Calculated properties

[HSE06 on r2SCAN geometries] CSi (space group P6_3mc, hexagonal), Si on C's site at the C core of the basal 90° Shockley partial, 4H polytype, Burgers vector 1/3⟨1-100⟩, line along ⟨11-20⟩, glide plane (0001), core structure: glide set, with the single-period reconstruction, one defect per 12.3 Å of line (remark: not checked against measurements): ground-state charge of the core-segregated defect with E_F at the middle of the band gap = 0.00 e, equilibrium charge state q in the bulk for E_F = E_VBM + E_g/2 = 0.00 e, ε(+2/+1) − E_VBM,bulk at the core = 0.58 eV, ε(+1/0) − E_VBM,bulk at the core = 0.84 eV, ε(0/-1) − E_VBM,bulk at the core = 2.24 eV, ε(-1/-2) − E_VBM,bulk at the core = 2.39 eV
[optB88-vdW//rev-vdW-DF2] the reaction SiH2I2* → SiH2I* + I* on Si-terminated tetragonal MoSi2(112) precovered with 1.8 C6H6 per nm², 1.65 nm² cell (remark: not checked against measurements; an adsorbed state may be short-lived): reaction energy at infinite separation of the adsorbed species = -1.05 eV
[r²SCAN] beta-Ga2O3, Pd_Ga, Ga site, CN = 6 (O), d_avg = 2.00 Å, M = 0 μB (q = +1), 1 μB (q = 0) (remark: the host also self-traps holes; such barriers missed their lab check, and real ones can be far lower): classical hole capture barrier at charge 0 from the configuration coordinate diagram = 0.14 eV, Marcus hole-capture barrier, q = 0 = 0.11 eV
[r²SCAN] Cl diffusion along the coincidence interface of Ru(0001) with Si-terminated 3C-SiC(111), surface cell ratio 4:3, misorientation 30°, ε1 = 1.4% and ε2 = 1.4% in SiC (remark: this method missed its lab check; an idealized interface): migration energy of the substitutional chlorine–ruthenium vacancy complex along [2-1-10] = 2.80 eV, migration energy of the substitutional chlorine–ruthenium vacancy complex along [01-10] = 2.80 eV, energy barrier for Cl interstitial or interstitialcy migration along [2-1-10] = 1.39 eV, energy barrier for Cl interstitial or interstitialcy migration along [01-10] = 1.39 eV
[GGA-PBEsol] (-111) facet of monoclinic ZrO2 hydroxylated to 4.5 bridging OH sites per nm², band of the O-H stretch of weakly hydrogen-bonded OH bonded to Zr (one mode per cell) at the reacting site after the step O-HfCl3* + H2O → O-HfCl2(OH)* + HCl (earlier: HfCl4 binds at O-H and loses Cl as HCl), 1.3 nm² per periodic cell (remark: not checked against measurements; the product may have lower forms; rough, from few k-points): IR intensity per cell summed over both in-plane directions = 96 km/mol
[HSE] gallium antimonide (GaSb), Ti_Ga, M_tot = 1 μ_B at q = 0, M_tot = 2 μ_B at q = -1 (remark: from an extrapolated curve; such barriers missed their lab check, and real ones can be far lower): classical hole capture barrier at charge -1 from the configuration coordinate diagram = 0.86 eV
[r2SCAN+rVV10 with HSE06 band edges] ordered Ga0.5Al0.5Sb (space group P-4m2, tetragonal), As_Al, ordered alloy (remark: a charge may not be stable): q_max (stable charge states) = 2 e
[PBEsol ΔSCF on r2SCAN+rVV10 geometries] bare Cu(111), surface Cu atom (bonded to H and 9 Cu; level with the adsorbate-free surface's top heavy atom; one of 6 alike) beside the adsorbed product of the step SiH2* → SiH* + H* (earlier: SiH4 dissociates at its bond to H, then the fragment gives H to the face), coverage 1.14 per nm² (remark: its lab check passed, but had no case like this; the product may have lower forms): Cu 2p3/2 core-level binding energy relative to E_F (calibrated against one experimental peak) = 932.69 eV, binding energy offset of the copper 2p3/2 photoemission peak from the substrate's own peak = -0.12 eV
[HSE06-D3(BJ)//r2SCAN+rVV10] H-covered Si(001)-2×1, strained by +1.5% in its plane, reaction H* + H* → H2(g) (recombinative desorption; both atoms leave one Si atom) with both atoms from the first of two neighbouring top atoms that aren't dimerised (SiH-H and SiH-H), 2.44 nm² cell (remark: r2SCAN+rVV10 missed its lab check on barriers): E_a,fwd, largest local-minimum-to-saddle rise = 1.99 eV, E_a,rev (largest minimum-to-saddle rise) = 0.14 eV
[HISS] H-decorated V_N near the interface between Al2O3 and GaN(0001), 0.9 Å deep in GaN, interface 2, N-face (000-1) GaN/Al2O3 (remark: one site in one model; includes a wider rearrangement of the stack; not checked against measurements): binding energy E_b referenced to an isolated H atom, positive for a bound state, with the defect charge unchanged at +1 = 1.02 eV, binding energy relative to an isolated H atom with the Fermi level at the conduction band minimum of GaN (positive = bound) = 2.18 eV
[r2SCAN on HSE06 geometries] magnesium oxide (MgO), Na_Mg-V_Mg, charge -1, spin 1, about C2v symmetry, nucleus: O with 6 Mg at 2.09 to 2.16 Å, 2.78 Å from the atom with the most spin, mean of 2 alike (remark: in a test radical the isotropic part was over 25% off the all-electron value): a_iso(¹⁷O) = -5.98 MHz, electron–nuclear dipolar coupling constant T for ¹⁷O (A∥ = A_iso + 2T) = -6.50 MHz
[ωB97X-D3(BJ)] transition state of the gas-phase oxidative addition Rh(C2H4)2(acac) + CH3CH2I → Rh(C2H4)2(C2H5)(acac)I, singlet path; acac: acetylacetonate: absolute frequency of the imaginary mode = 382 cm^-1, sum of Hirshfeld charges on the atoms of the first reactant = 0.00 e
[r2SCAN+rVV10] platinum (111) with 1/4 ML of oxygen adsorbed in fcc hollows (2×2), reaction Pt(MeCp)Me3 → C9H15Pt* + H* (dissociative adsorption), in-plane supercell area 1.07 nm² (remark: this method missed its lab check on barriers; its electronic state is in doubt): energy barrier measured from the adsorbed state = 1.10 eV, energy of the transition state above the separated reactants = -0.24 eV, energy barrier of the reverse step = 0.55 eV, energetic span δE, max(E_j − E_i) with state j after state i = 1.10 eV
[PW6B95-D3(BJ)//ωB97X-D3(BJ)] gas-phase reaction WCl5 + cyclo[OSiH2OSiH2OSiH2OSiH2] → W(OSiH2OSiH2OSiH2OSiH2Cl)Cl4, second reactant: a molecular model of a siloxane ring of four Si; surface modeled: silica (remark: not checked against measurements; the new group bends back onto the metal, which a surface may not allow; strong spin-orbit coupling is left out): enthalpy change from reactants to products at 298 K = -69.5 kJ mol⁻¹
[PW6B95-D3(BJ)//ωB97X-D3(BJ)] gas-phase protolysis MoHCp2(OH) + H2O → MoCp2(OH)2 + H2 (remark: the same calculation in ωB97M-V missed its lab check on transition metals' reaction enthalpies): enthalpy change from reactants to products at 298 K = 15.8 kJ mol⁻¹
[r²SCAN] amorphous In-Zn oxide (In:Zn = 5:1), In atom (neighbours O at 2.01, 2.04, 2.18, 2.28 and 2.31 Å; nearest metal Zn at 3.06 Å; 2.42 Å from the defect) at an O vacancy (charge +2; the missing O was bonded to 3 In and 1 Zn; nearest metals Zn at 2.1 Å, In at 2.4 Å, In at 2.5 Å, In at 2.6 Å and In at 3.1 Å) (remark: such values missed their lab check, which had only other elements; a learned potential made the glass): C_Q(¹¹⁵In) = -442 MHz, asymmetry η_Q of the quadrupole coupling tensor = 0.51